First-principles data

PBEsol ΔSCF on r²SCAN+rVV10 geometries predicts that a Cl atom (bonded to 3 W of the surface; one of 2 alike) of the adsorbed product of the step WCl4* → WCl3* + Cl* (earlier: WCl5 dissociates at its bond to Cl) on bare W(110) surface (coverage 0.88 per nm²) (remark: not checked against measurements; the product may have lower forms) has a Cl 2p3/2 binding energy shift relative to Cl bonded to H in gas-phase HCl (work function of the adsorbate-free surface added) of -2.81 eV.
r²SCAN ΔSCF on r²SCAN+rVV10 geometries predicts that a Cl atom (in Cl3Si; bonded to Si; Cl-Si 2.02 Å; one of 2 alike) of the adsorbed product of the step Si2Cl6 → SiCl3* + SiCl3* (SiCl3 = trichlorosilyl) on wurtzite (B4) ZnO with a bare (101̄0) surface (coverage 0.75 per nm²) (remark: not checked against measurements; the product may have lower forms) has a Cl 2p3/2 XPS chemical shift referenced to the Cl atom bonded to Si in the free Si₂Cl₆ molecule of -0.99 eV, a Cl 2p3/2 binding-energy shift excluding final-state relaxation, relative to Cl bound to Si in gaseous Si₂Cl₆ of -0.05 eV and a final-state contribution to the Cl 2p3/2 core-level shift relative to Cl bonded to Si in gas-phase Si₂Cl₆ of -0.94 eV.
PBEsol ΔSCF on r²SCAN+rVV10 geometries predicts that a Cl atom (bonded to B; accepting 2 H bonds from N; one of 3 alike) of intact adsorbed BCl3 on β-Si₃N₄ (101̄0) with surface densities of 4.5 nm⁻² for NH₂ and 4.5 nm⁻² for NH (coverage 0.76 per nm²) (remark: not checked against measurements) has a Cl 2p3/2 XPS chemical shift referenced to the Cl atom bonded to B in the free BCl₃ molecule of -3.22 eV.
HSE06 ΔSCF on r²SCAN+rVV10 geometries gives a Cl atom (bonded to Hf of the surface) of reacted WCl6 (split into Cl5W (on Hf and O) and Cl (on Hf)) on a-HfO₂ (6.7 OH/nm²) (coverage 0.84 per nm²) (remark: not checked against measurements; one small patch, and a learned potential made the glass; other products may be lower) a Cl 2p3/2 XPS chemical shift referenced to the Cl atom bonded to W in the free WCl₆ molecule of -3.11 eV.
HSE06 ΔSCF on r²SCAN+rVV10 geometries predicts that a Cl atom (in Cl3Si; bonded to Si) of the adsorbed product of the step SiCl3* → SiCl2* + Cl* (earlier: Si2Cl6 dissociates at its bond to SiCl3; SiCl3 = trichlorosilyl) on pristine (1̄11) facet of m-ZrO₂ (coverage 0.75 per nm²) (remark: not checked against measurements; the product may have lower forms) has a Cl 2p3/2 XPS chemical shift referenced to the Cl atom bonded to Si in the free Si₂Cl₆ molecule of -2.65 eV.
HSE06 ΔSCF on r²SCAN+rVV10 geometries gives a Cl atom (in CH3AlClO3; bonded to Al; accepting 2 H bonds from O) of the adsorbed product of the step O-AlMeCl* + O3 → O-AlCl(CH2-OOOH)* (earlier: AlMe2Cl monomer binds at O-H and loses Me as CH4) on hydroxyl-covered (0001) face of alpha-Al₂O₃ bearing 15.3 bridged OH groups per square nanometre (coverage 0.73 per nm²) (remark: not checked against measurements; the product may have lower forms) a core-level Cl 2p3/2 binding-energy shift relative to Cl bonded to Al in gaseous AlMe2Cl of -3.11 eV.
PBEsol ΔSCF on r²SCAN+rVV10 geometries gives a Cl atom (bonded to 4 Cu of the surface) of reacted HCl (split into Cl (on Cu) and H (on Cu)) on bare Cu(100) surface (coverage 0.99 per nm²) (remark: not checked against measurements; other products may be lower) a Cl 2p3/2 binding energy shift relative to Cl bonded to H in gas-phase HCl (work function of the adsorbate-free surface added) of -3.97 eV.
RPBE ΔSCF on r²SCAN+rVV10 geometries gives a Cl atom (bonded to W; one of 2 alike) of intact adsorbed WOCl4 on Ru(0001) slab with an ordered (2×2) overlayer of O adatoms in threefold hcp positions (¼ monolayer) (coverage 0.99 per nm²) (remark: not checked against measurements; at best metastable, as a reacted form is lower) a Cl 2p3/2 binding energy shift relative to Cl bonded to W in gas-phase WOCl₄ (work function of the adsorbate-free surface added) of -2.83 eV.
r²SCAN ΔSCF on r²SCAN+rVV10 geometries predicts that a Cl atom (in Cl5Si2; bonded to Si; accepting an H bond from S; one of 5 alike) of the adsorbed product of the step S-H* + Si2Cl6 → S-Si(SiCl3)Cl2* + HCl (SiCl3 = trichlorosilyl) on zinc-blende ZnS(110) with one H₂S per top-layer Zn, one third dissociated to SH + H (coverage 0.82 per nm²) (remark: not checked against measurements; the surface is metastable, as it has a lower form; the product may have lower forms) has a Cl 2p3/2 XPS chemical shift referenced to the Cl atom bonded to Si in the free Si₂Cl₆ molecule of -1.66 eV, a Cl 2p3/2 binding-energy shift excluding final-state relaxation, relative to Cl bound to Si in gaseous Si₂Cl₆ of -0.35 eV and a final-state contribution to the Cl 2p3/2 core-level shift relative to Cl bonded to Si in gas-phase Si₂Cl₆ of -1.31 eV.
PBEsol ΔSCF on r²SCAN+rVV10 geometries predicts that a Cl atom (in Cl3OW; bonded to W, and to Ir of the surface; one of 3 alike) of reacted WOCl4 (split into Cl3OW (on Ir and O) and Cl (on Ir)) on Ir(111) surface with a 1/4 ML (2×2) oxygen overlayer in fcc hollow sites (coverage 0.98 per nm²) (remark: not checked against measurements; other products may be lower) has a Cl 2p3/2 binding energy shift relative to Cl bonded to W in gas-phase WOCl₄ (work function of the adsorbate-free surface added) of -1.49 eV.
PBEsol ΔSCF on r²SCAN+rVV10 geometries gives a Cl atom (in Cl3Si; bonded to Si, and to Cu of the surface) of reacted SiCl4 (split into Cl3Si (on Cu and O) and Cl (on Cu)) on clean Cu₂O(111) (coverage 0.81 per nm²) (remark: not checked against measurements; another termination may be more stable; the surface is metastable, as it has a lower form; includes a rearrangement of the slab; other products may be lower; less sure, as electrons probably drifted into a level that the hole pulls down) a Cl 2p3/2 XPS chemical shift referenced to the Cl atom bonded to Si in the free SiCl₄ molecule of -0.88 eV.
RPBE ΔSCF on r²SCAN+rVV10 geometries predicts that a Cl atom (bonded to Ti of the surface; one of 2 alike) of reacted SOCl2 (split into S (on Si and Ti), O (on Si and Ti) and 2 × Cl (on Ti)) on clean C54-TiSi₂(001) (coverage 0.64 per nm²) (remark: not checked against measurements; the thin slab distorts; the surface is metastable, as it has a lower form; other products may be lower) has a Cl 2p3/2 binding energy shift relative to Cl bonded to S in gas-phase SOCl₂ (work function of the adsorbate-free surface added) of -4.69 eV.
r²SCAN ΔSCF on r²SCAN+rVV10 geometries predicts that a Cl atom (bonded to Cl, and to Ga of the surface) of intact adsorbed Cl2 on bare GaN(10-10) (coverage 1.01 per nm²) (remark: not checked against measurements; at best metastable, as a reacted form is lower; less sure, as electrons probably drifted into a level that the hole pulls down) has a Cl 2p3/2 binding energy minus that of Cl bonded to Cl in gaseous Cl₂ of -3.21 eV and a Cl 2p3/2 final-state shift with respect to Cl bound to Cl in gas-phase Cl₂ of -3.05 eV.
RPBE ΔSCF on r²SCAN+rVV10 geometries predicts that a Cl atom (bonded to Ta) of intact adsorbed TaCl5 on bare Co(0001) (coverage 1.19 per nm²) (remark: not checked against measurements; a charge-transfer final state, so the main line may lie higher) has a ΔE_B(Cl 2p3/2) + Φ(adsorbate-free surface), relative to the average over 5 Cl bonded to Ta in gaseous TaCl₅ of -3.27 eV.
PBEsol ΔSCF on r²SCAN+rVV10 geometries gives a Cl atom (bonded to Ta of the surface) of reacted SiH3Cl (split into SiH2 (on N and Ta), H (on Ta) and Cl (on Ta)) on structurally distorted (100)-oriented cubic TaN with a bare surface (coverage 0.65 per nm²) (remark: not checked against measurements; the thin slab distorts; the surface is metastable, as it has a lower form; the slab is probably too thin, so it may be 0.4 eV off; other products may be lower) a Cl 2p3/2 binding energy shift relative to Cl bonded to Si in gas-phase SiH₃Cl (work function of the adsorbate-free surface added) of -4.37 eV.
HSE06 ΔSCF on r²SCAN+rVV10 geometries gives a Cl atom (in ClMoO2; bonded to Mo) of reacted MoO2Cl2 (split into ClMoO2 (on O and Ti) and Cl (on Ti)) on clean rutile TiO₂(110) surface (coverage 0.87 per nm²) (remark: not checked against measurements; other products may be lower) a Cl 2p3/2 XPS chemical shift referenced to the Cl atom bonded to Mo in the free MoO₂Cl₂ molecule of -1.01 eV.